First-principles data

compound	symmetry	system	functional	remark	result
gaseous GeH(NH2)3⁺	-	doublet, cation of: triaminogermane	ωB97X-D3(BJ)	-	Hirshfeld charge on the Ge atom 0.61 e; Hirshfeld charge on the lone H on the central Ge 0.01 e; least positive Hirshfeld charge on one amido ligand 0.01 e; most positive Hirshfeld charge on one amido ligand 0.18 e; Hirshfeld spin population on the Ge atom 0.01; Hirshfeld spin population on the lone H on the central Ge 0.00
polar orthorhombic (Pca21) Hf0.5Zr0.5O2 with Tm on 18.8% of the cation sites and compensating vacancies on 4.69% of the O sites	-	stress-free, one quasi-random Hf13Zr13Tm6O61 cell, single domain, axis 1 the long one and 3 along the polarization as counted from fluorite	r2SCAN+rVV10	not checked against measurements; the polar phase is strongly distorted	piezoelectric constant d33 -1.1 pm/V; piezoelectric constant d31 1.7 pm/V; piezoelectric constant d32 -2.0 pm/V; piezoelectric constant d15 3.6 pm/V; piezoelectric constant d24 10.8 pm/V; piezoelectric constant d33,f of a clamped film (along c) -1.32 pm/V
monoclinic (P21/c) HfO2 with La on 3.12% and Sc on 3.12% of cation sites and compensating vacancies on 1.56% of O sites	-	σ = 0, single SQS configuration, Hf30LaScO63	r2SCAN+rVV10	-	effective coordination number of La 5.7; mean bond length of La 2.357 Å; effective coordination number of Hf 6.6; mean bond length of Hf 2.123 Å; effective coordination number of Sc 6.6; mean bond length of Sc 2.153 Å
zinc-blende InP	F-43m	N on P's site, in its lowest form at each charge	DFT-r2SCAN	-	relaxation volume (charge 0) -25.2 Å³; slope of the formation energy with tensile biaxial strain in the (001) plane (charge 0) 97 meV/%; slope of the formation energy with tensile strain under uniaxial stress along [110] (charge 0) 48 meV/%
O_i point defect near the interface of a-Al2O3 on a-InGaZn4O7	-	within amorphous InGaZn4O7 at 0.6 Å from interface 2, bonding changes from 1 In + 1 O + 1 Zn at charge 0 to 1 Al + 2 In + 1 Zn at charge -2	HISS	one site in one model; not converged with the cell's size; the same calculation in HSE06 missed its lab check	effective correlation energy U (charge -1) -0.57 eV
the aqueous cleavage of the Si-O bond of Si(OSiH3)2(OH)-OH (a cluster model of SiO2) by HF with H3O⁺	-	3 further explicit waters, etchant at 1 mol/L, its parts already together, associative path	LC-ωPBE-D3(BJ)/SMD//B3LYP-D4	this method missed its lab check; the change with temperature is unreliable	log10 of the Eyring rate per bond in s⁻¹ (80 °C, 1 mol/L of preassociated etchant) -0.2
ferroelectric o-phase (Pca21) ZrO2 (111) layer between two grounded Mo-terminated MoN (0001) contacts	-	film: 6 cation layers, single domain, electrodes: NiAs-type MoN strained to film, interfaces: abrupt, polarization reference: cubic fluorite	TASK on r2SCAN+rVV10 geometries	the same calculation in HSE06 missed its lab check; the film became distorted at an interface	electron barrier (interface that the polarization points away from) 1.56 eV; electron barrier (interface that the polarization points toward) 1.31 eV; hole barrier (interface that the polarization points away from) 3.54 eV; hole barrier (interface that the polarization points toward) 3.79 eV
MoHCp2 adsorbed on Si-terminated hexagonal MoSi2(10-11)	-	-	rev-vdW-DF2	this method missed its lab check; the surface itself rearranges	formation energy (against Mo(s), CH4(g) and H2(g)) 9.88 eV
α-Al2O3	R-3c	Sb on Al's site, charge +2, no free-carrier scattering, 1e20 defects/cm³	PBEsol (partly with r2SCAN force constants) + T-matrix and Boltzmann transport	the same calculation in r2SCAN missed its lab check on dopants that give free carriers; the defect's scattering is probably a little low	lattice thermal conductivity at 300 K (perpendicular to c) 26.7 W/(m K); lattice thermal conductivity at 300 K (along c) 26.7 W/(m K)
sp²-bonded a-BN	-	one Ne atom, bottleneck of one cell, ring = 9 B + 9 N, d(bottleneck center–nearest atom) = 2.17 Å in the unperturbed host, guest–host d_min = 2.36 Å for Ne···N	transition-state theory on r2SCAN+rVV10	not checked against measurements; the glass is a bond-switching model; uncertain by an order of magnitude or more; a real film may be far more permeable	log10 of the permeability in mol/(m s Pa) (that cell's, dilute gas, 25 °C) -22.1; log10 of the permeability in mol/(m s Pa) (that cell's, dilute gas, 200 °C) -19.0; log10 of the permeability in mol/(m s Pa) (that cell's, dilute gas, 400 °C) -17.4
the gas-phase reaction RhCp(CO)(PH3) → RhCp(CO) + PH3	-	-	a collision-limit estimate on ωB97M(2)//PBE0-D3(BJ)	not checked against measurements; a ground state's spin is unsure	log10 of an upper bound on the high-pressure rate constant in s⁻¹ (200 °C) -5.5; log10 of an upper bound on the high-pressure rate constant in s⁻¹ (300 °C) -1.4; log10 of an upper bound on the high-pressure rate constant in s⁻¹ (400 °C) 1.5
nickel monoaluminide	Pm-3m, cubic	glide on (112) with slip vector 1/2[11-1]	DFT-r2SCAN	not checked against measurements	unstable stacking fault energy (relaxed only along the normal) 985 mJ/m²; fraction of the slip at the energy's maximum (relaxed only along the normal) 0.53; greatest restoring stress (relaxed only along the normal) 11.85 GPa; fault energy after the whole slip (relaxed only along the normal) 972 mJ/m²